DFT results

LDA predicts that rhombohedral GaAl2Ge (gallium aluminum germanide) (R3m, no. 160) has an E_form of 0.07 eV per atom.

LDA predicts that Zr2Sn (I4/mmm) has an E_form of -0.50 eV per atom.

mBEEF predicts that Rb2MgCdF6 (Fm-3m) has an E_form of -3.12 eV per atom.

PBEsol gives Y6Al2C (Fm-3m) an E_form of -0.35 eV per atom.

PBEsol gives NaCaSb (F-43m) an E_form of -0.76 eV per atom.

PET-OMAD-S (machine-learned potential) predicts that monoclinic Nb-V-In compound NbV2In3 (C2/m, no. 12) has an E_form of 0.17 eV per atom.

r2SCAN predicts that tetragonal AgRb5O2Te (P4/mmm, no. 123) has an E_form of -1.11 eV per atom.

HSE06 gives CuAuIn4 (P4/mmm) an E_form of -0.16 eV per atom.

HSE06 gives Pb2MgSSe2 (Imm2) an E_form of -0.82 eV per atom.

Experiment gives MgTe (wurtzite, P63mc) a formation enthalpy of -209.3 kJ/mol (298 K). HSE06 gives B3 MgTe (remark: doubtful: it includes the strain energy of another functional's geometry) an E_form of -1.03 eV per atom.

r2SCAN gives monoclinic K4Rb4Se3S (Pm, no. 6) an E_form of -1.28 eV per atom.

LDA predicts that orthorhombic ZnCu2SiS2Se2 (Fmm2, no. 42) has an E_form of -0.54 eV per atom.

HSE06 predicts that rhombohedral Sn2Ge3S2Se3 (R3m, no. 160) has an E_form of -0.24 eV per atom.

LDA gives LiNbO3-type ZnGeO3 (remark: doubtful: it includes the strain energy of another functional's geometry) an E_form of -1.85 eV per atom.

MACE-MPA-0 (machine-learned potential) predicts that rhombohedral Ba-Ni-Cd compound BaNi2Cd (R-3m, no. 166) has an E_form of -0.03 eV per atom.

PET-OMAD-S (machine-learned potential) predicts that hexagonal Cu2Ca2SiGe (P-6m2, no. 187) has an E_form of -0.43 eV per atom.

vdW-DF-cx gives Nb4VN5 (Amm2) an E_form of -1.59 eV per atom.

MACE-MPA-0 (machine-learned potential) predicts that Cd2HfSnO6 (R3) has an E_form of -2.12 eV per atom.

PBEsol predicts that orthorhombic YRu2RhB2 (yttrium ruthenium rhodium boride) (Cmmm, no. 65) has an E_form of -0.58 eV per atom.

r2SCAN+SOC predicts that rhombohedral Cd3Hg2Te5 (cadmium mercury telluride) (R3m, no. 160) (remark: doubtful: it includes the strain energy of another functional's geometry) has an E_form of -0.42 eV per atom.

r2SCAN predicts that orthorhombic ScIr2CuB2 (scandium iridium copper boride) (Cmmm, no. 65) has an E_form of -0.48 eV per atom.

LDA predicts that triclinic GaInAg2SSe3 (P1, no. 1) has an E_form of -0.43 eV per atom.

LDA predicts that Ba2ZrGeO6 (Fm-3m) has an E_form of -3.22 eV per atom.

PET-MAD-S 1.6 (machine-learned potential) gives BaCaMo2N2 (P-4m2) an E_form of -0.33 eV per atom.